Task: estimate the HSE06 on r2SCAN+rVV10 geometries result for polar orthorhombic (Pca21) HfO₂ with Ta on 3.12% of the cation sites and N on 1.56% of the anion sites (unstressed, one Hf₃₁TaO₆₃N SQS, +P to −P along the lowest unconstrained path located, 32 f.u. switched).
Answer: computed band gap (at the transition state) 5.16 eV

Q: What does DFT-LDA give for antipolar orthorhombic (Pbca) ZrO2 with Ce on 6.25% of the cation sites (clamped to the polar phase's (111) plane at +3% biaxial strain, in its own lowest orientation, one quasi-random Zr30Ce2O64 cell) (remark: not checked against measurements)?
A: The computed band gap (counting any defect levels) is 2.08 eV.

Q: What does HSE06 on r2SCAN+rVV10 geometries give for ZrO₂ in the antipolar Pbca structure, dual-substituted on the cation sublattice with 3.12% La and 3.12% Nb (unstressed, disorder represented by a single Zr₃₀LaNbO₆₄ quasirandom cell) (remark: not checked against measurements)?
A: The computed band gap (counting any defect levels) is 4.67 eV.

Q: What does r²SCAN give for Pca2₁ Hf₀.₅Zr₀.₅O₂ ((111) film, biaxial strain ε = -3%, one quasi-random cation arrangement in a Hf₁₆Zr₁₆O₆₄ cell) (remark: not checked against measurements)?
A: The computed band gap is 4.57 eV.

Task: estimate the HSE result for monoclinic (P21/c) HfO₂ where Al and Y occupy 6.25% and 6.25% of the cation sites and compensating vacancies occupy 3.12% of the O sites (unstressed, disorder represented by a single Hf₂₈Al₂Y₂O₆₂ quasirandom cell) (remark: not checked against measurements).
Answer: computed band gap (counting any defect levels) 5.41 eV

Q: What does DFT-LDA give for antipolar orthorhombic (Pbca) ZrO2 with Y on 12.5% of the cation sites and Nb on 12.5% of the cation sites (stress-free, one quasi-random Zr24Y4Nb4O64 cell) (remark: not checked against measurements)?
A: The computed band gap (counting any defect levels) is 2.99 eV.

Q: What does r2SCAN+rVV10 give for Hf₀.₅Zr₀.₅O₂ in the antipolar Pbca structure, dual-substituted on the cation sublattice with 12.5% Al and 12.5% Nb (unstressed, disorder represented by a single Hf₁₂Zr₁₂Al₄Nb₄O₆₄ quasirandom cell) (remark: not checked against measurements)?
A: The computed band gap (counting any defect levels) is 3.27 eV.

Task: estimate the HSE06 on r2SCAN+rVV10 geometries result for Mg-doped layered hexagonal ZnO (50% of cation sites, layers held flat) (in-plane cell vectors of the wurtzite phase's (0001) plane scaled by +2% biaxial strain, one special quasi-random Zn₂₄Mg₂₄O₄₈ cell) (remark: this method missed its lab check).
Answer: computed band gap (counting any defect levels) 3.87 eV

Q: What does DD-PBE0 on r2SCAN+rVV10 geometries give for B-substituted anatase TiO₂ with 2 B on the Ti sublattice and 1 vacancy on the O sublattice per 8 f.u. (minimum-energy configuration among those examined, symmetry P1, at zero applied stress) (remark: not checked against measurements; the anatase cell is probably only metastable)?
A: The computed band gap is 3.92 eV.

Q: What does HSE06 on r2SCAN+rVV10 geometries give for wurtzite AlN doped with 4.17% B on the cation sites ((0001) layer, +3% biaxial strain, one quasi-random Al₄₆B₂N₄₈ structure, lowest polarization-inversion path found with no constraint on the path, 48 formula units)?
A: The computed band gap (at the transition state) is 4.77 eV.

Task: estimate the HSE06 on r2SCAN+rVV10 geometries result for rock salt ZnO with Sr on 8.33% of the cation sites (stress-free, one quasi-random Zn44Sr4O48 cell) (remark: this method missed its lab check).
Answer: computed band gap (counting any defect levels) 2.88 eV

Task: estimate the DD-PBE0 on r2SCAN+rVV10 geometries result for a rocksalt MgO/BeO (001) superlattice (alternating 7 and 1 cation planes, zero stress, space group P21) (remark: not checked against measurements; functionals give different space groups).
Answer: computed band gap 7.85 eV